First-principles data

| Formula | Space group | Functional | Volume per atom [Å^3/atom] |
|---|---|---|---|
| Ru5Ta | P-62m | r2SCAN | 14.2 |